crystal	space group	case	method	remark	result
PCl$_3$ adsorption complex on OH-covered amorphous Al$_2$O$_3$, with 7.2 OH groups/nm²	-	associative (non-dissociative) adsorption at 0.90 nm⁻²	r2SCAN+rVV10	one small patch, and a learned potential made the glass; the surface is metastable, as it has a lower form; at best metastable, as a reacted form is lower in r2SCAN+rVV10	total Bader charge summed over the adsorbate atoms, net of nuclear charge -0.04 e; change in vacuum level on adsorption 0.23 eV
MoP	P-6m2	free-standing 0.84 nm thick (10-10) film, 6 atomic layers, unlike faces with the top one P-terminated, with 9.7 H atoms/nm² adsorbed in an ordered layer on the top face, 300 K, current along [0001]	PBEsol + non-self-consistent spin-orbit coupling on rescaled r2SCAN geometries	not checked against measurements	ballistic conductance per unit width at E − E$_F$ = -0.2 eV 6.89 G₀/nm; ballistic conductance per unit width at E − E$_F$ = -0.1 eV 8.00 G₀/nm; ballistic conductance per unit width at E − E$_F$ = +0.1 eV 7.31 G₀/nm; ballistic conductance per unit width at E − E$_F$ = +0.2 eV 6.13 G₀/nm
pristine W(110)	-	reaction C4H7O* + H2O → butanal + OH* at a full inhibitor layer of butanal (bound by butanal → C4H7O* + ½ H2; 4.0 per nm²), 10 Pa gas pressure, 1.48 nm² cell	transition-state theory on r2SCAN+rVV10	this method missed its lab check on layers' densities and losses; a higher saddle may lie on the way; other bonds change too; the loss may only thin the layer	log10(r$_{net}$ / s⁻¹) per site at 150 °C, competing reactions neglected -7.5; log10(r$_{net}$ / s⁻¹) per site at 250 °C, competing reactions neglected -6.0; log10(r$_{net}$ / s⁻¹) per site at 350 °C, competing reactions neglected -5.0; log10(r$_{net}$ / s⁻¹) per site at 450 °C, competing reactions neglected -4.2
WSi2	I4/mmm	Au migration by the vacancy mechanism, on W's site, paired with a vacancy of W	PBEsol on r2SCAN geometries	not checked against measurements; may not be converged with the cell's size	solute–vacancy binding enthalpy at 0 K (positive when the pair is bound) 0.43 eV
AlN	-	Se replacing N, charge state +1	r2SCAN	-	Se self-force constant along the softest principal axis 18.7 eV/Å²; Se self-force constant in the principal direction of intermediate stiffness 20.0 eV/Å²; largest eigenvalue of the on-site force-constant matrix of Se 20.0 eV/Å²
gas-phase dissociative electron attachment e⁻ + nPrCHO → CH2CHO⁻ + C2H5	-	parent molecule: butanal	B2GP-PLYP-D3(BJ)//ωB97X-D3(BJ)	not checked against measurements	reaction threshold energy from thermochemistry at 0 K 1.60 eV
reaction RuCp2* + O* → Ru(Cp)* + cyclo[CH(O)CHCHCHCH]* on Ru(10-15)	-	-	RPBE//rev-vdW-DF2	this method puts whole depositions too far uphill	reaction energy E$_{rxn}$, non-interacting separate adsorbates -0.73 eV
Pb2ZrTiO6	R3m	interstitial C, in the growth that favours it most, with chemical potentials relative to the elements of -0.09 eV for C	r2SCAN with HSE06 band edges	a lower state may be missing; not checked against measurements	midgap formation energy 2.09 eV
Si$_{0.5}$Ge$_{0.5}$(100)(2×1) at 1 ML H coverage (one H on each dimer atom)	-	reaction Ge-H* + GeH4 → Ge-GeH3* + H2, 10 Pa gas pressure, 1.22 nm² cell	transition-state theory on rev-vdW-DF2//r2SCAN+rVV10	not checked against measurements; one random arrangement of the alloy	log10 of the desorption rate constant of the gaseous product in s⁻¹ at 250 °C 11.0
cubic Sc$_2$O$_3$	-	diffusion of Sc-site B via Sc vacancies, path: the lowest for long-range travel, charge -3	r2SCAN	a rival form or path lies close; not checked against measurements	lowest principal value of the elastic dipole difference, saddle point minus orientation-averaged ground state (positive = expansive) -9.7 eV; intermediate principal component of the activation elastic dipole, saddle point minus orientation-averaged ground state (positive if it expands the crystal) -3.7 eV; ΔP$_{max}$, largest principal elastic dipole of the transition state after subtracting the orientation-averaged ground-state dipole (positive for dilatation of the crystal) 10.7 eV
LiPdIn$_2$	Fm-3m	-	RPBE	not checked against measurements	total EPC strength λ 0.410; transport EPC constant λ$_{tr}$ 0.425; ω$_{ln}$ (log-averaged phonon frequency) 8.61 meV
4-atom Mn cluster on TiN(111) capped by 1 ML NH occupying the N sites of the following layer	-	lowest-energy isomer identified, without surface reaction	r2SCAN+rVV10	this method missed its lab check; rests on an intact structure that is metastable against reacting with the surface; an idealized termination	per-atom dissociation energy of the supported cluster into isolated adatoms 0.03 eV; detachment energy of one atom to an isolated adatom -0.10 eV; E$_{bind}$ per atom, free-atom reference (positive = stable) 2.32 eV; E$_{frag}$ (2 + 2 atoms, fragments adsorbed) -0.20 eV